Computed values

At the r2SCAN+SOC level, a neutral Mo vacancy in hexagonal MoTiB<sub>4</sub> (No. 191) (24-atom host supercell, chemical potentials taken from the elemental phases) shows an E<sub>form</sub> of 0.69 eV.
According to PET-MAD-S 1.6 (machine-learned potential), neutral interstitial Sb in tetragonal AuPd<sub>4</sub>La<sub>2</sub>Sb<sub>3</sub> (No. 115) (30-atom host supercell, chemical potentials taken from the elemental phases) has an E<sub>form</sub> of 1.36 eV.
At the DFT-r2SCAN level, a neutral Sb-on-In antisite (site 3 of 3) in In3Al5P6Sb2 (Cm) (48-atom cell, from the pure elements) shows an E<sub>form</sub> of 2.49 eV.
According to DFT-HSE06, a neutral Nb vacancy (next to 3 Cu, 1 Ru and 4 W) in rhombohedral CuRuW<sub>2</sub>Nb<sub>4</sub> (No. 166) (32-atom host supercell, chemical potentials taken from the elemental phases) (remark: doubtful: it includes the strain energy of another functional's geometry) has an E<sub>form</sub> of 4.00 eV.
At the DFT-HSE06 level, a neutral Np vacancy in tetragonal NpAs<sub>2</sub> (No. 129) (24-atom supercell, As-rich conditions) (remark: doubtful: it includes the strain energy of another functional's geometry) shows an E<sub>form</sub> of 3.63 eV.
According to MACE-MPA-0 (machine-learned potential), a neutral B interstitial in tetragonal NiPt<sub>6</sub>W (No. 123) (32-atom host supercell, chemical potentials taken from the elemental phases) has an E<sub>form</sub> of -0.15 eV.
At the PET-MAD-S 1.6 (machine-learned potential) level, a neutral S vacancy (site 4 of 4) in orthorhombic MoNbZr<sub>2</sub>S<sub>8</sub> (No. 44) (24-atom host supercell, chemical potentials taken from the elemental phases) (remark: doubtful: it includes the strain energy of another functional's geometry) shows an E<sub>form</sub> of 2.83 eV.
At the DFT-PBEsol level, a neutral Y-on-Bi antisite defect in half-Heusler BiPdY (24-atom host supercell, chemical potentials taken from the elemental phases) shows an E<sub>form</sub> of 2.77 eV.
At the r2SCAN+SOC level, a neutral Sr vacancy (next to 2 Ga and 5 Pt) in Sr4Pt3Ga (Pmm2) (32-atom cell, from the pure elements) (remark: doubtful: it includes the strain energy of another functional's geometry) shows an E<sub>form</sub> of 2.04 eV.
According to DFT (LDA), a neutral Zr-on-Ru antisite defect in cubic Ru<sub>2</sub>NbZr (No. 225) (32-atom host supercell, chemical potentials taken from the elemental phases) (remark: doubtful: it includes the strain energy of another functional's geometry) has an E<sub>form</sub> of 0.05 eV.
According to MACE-MPA-0 (machine-learned potential), a neutral Sc vacancy (next to 2 As, 1 Se and 3 Te) in monoclinic ordered Sc<sub>3</sub>AsTe<sub>1.5</sub>Se<sub>0.5</sub> (No. 12) (36-atom host supercell, chemical potentials taken from the elemental phases) has an E<sub>form</sub> of 1.47 eV.
At the vdW-DF-cx level, a neutral As-on-P antisite defect (site 3 of 4) in monoclinic AlIn<sub>5</sub>P<sub>4</sub>As<sub>2</sub> (No. 6) (24-atom host supercell, chemical potentials taken from the elemental phases) (remark: doubtful: it includes the strain energy of another functional's geometry) shows an E<sub>form</sub> of 0.07 eV.
At the r2SCAN+D3(BJ)-ATM level, neutral interstitial Se in rhombohedral La<sub>2</sub>SeF<sub>2</sub>Cl<sub>2</sub> (No. 166) (28-atom host supercell, chemical potentials taken from the elemental phases) shows an E<sub>form</sub> of 2.12 eV.
At the DFT-HSE06 level, a neutral Si vacancy (next to 4 Ge) in tetragonal Si<sub>4</sub>CGe<sub>3</sub> (No. 115) (64-atom host supercell, chemical potentials taken from the elemental phases) (remark: doubtful: it includes the strain energy of another functional's geometry) shows an E<sub>form</sub> of 1.47 eV.
At the DFT-r2SCAN level, a neutral Cr vacancy (3-fold site) in Cr5B2Ge (I4/mcm) (32-atom cell, from the pure elements) shows an E<sub>form</sub> of 1.13 eV.
At the r2SCAN+SOC level, a neutral V vacancy (site 3 of 5) in V14MoIr (P4/mmm) (32-atom cell, from the pure elements) (remark: doubtful: it includes the strain energy of another functional's geometry) shows an E<sub>form</sub> of 2.28 eV.
According to DFT-HSE06, a neutral Sc-on-Bi antisite (site 2 of 2) in NaScBi2O6 (R3) (30-atom cell, from the pure elements) has an E<sub>form</sub> of -6.27 eV.
At the DFT-PBEsol level, a neutral Cu-on-Zr antisite (next to 3 C) in Zr4CuC2 (Cmcm) (28-atom cell, from the pure elements) shows an E<sub>form</sub> of 2.75 eV.
According to DFT-r2SCAN, a neutral Ga vacancy (site 4 of 6) in Ga6Al2N3As5 (P1) (32-atom cell, from the pure elements) (remark: doubtful) has an E<sub>form</sub> of 2.06 eV.
At the DFT-r2SCAN level, a neutral Se vacancy (site 1 of 9) in Pt5SSe9 (P3m1) (45-atom cell, from the pure elements) (remark: doubtful: it includes the strain energy of another functional's geometry) shows an E<sub>form</sub> of 1.74 eV.
At the PBEsol+D3(BJ) level, a neutral Sb vacancy (site 4 of 4) in Al8PAs3Sb4 (Pm) (32-atom cell, from the pure elements) (remark: doubtful: it includes the strain energy of another functional's geometry) shows an E<sub>form</sub> of 3.18 eV.
At the DFT-HSE06 level, a neutral Pd vacancy (site 2 of 4) in tetragonal Pd<sub>9</sub>TiY<sub>2</sub> (No. 123) (24-atom host supercell, chemical potentials taken from the elemental phases) (remark: doubtful: it includes the strain energy of another functional's geometry) shows an E<sub>form</sub> of 1.78 eV.
At the DFT (LDA) level, a neutral K-on-Cs antisite defect (next to 3 Bi and 6 Cs) in hexagonal ordered Cs<sub>2.5</sub>K<sub>0.5</sub>Bi (No. 187) (32-atom host supercell, chemical potentials taken from the elemental phases) (remark: doubtful: it includes the strain energy of another functional's geometry) shows an E<sub>form</sub> of 0.13 eV.
According to DFT-PBEsol, a neutral Ti vacancy in Ti2FeRh5B2 (P4/mbm) (40-atom cell, from the pure elements) has an E<sub>form</sub> of 3.19 eV.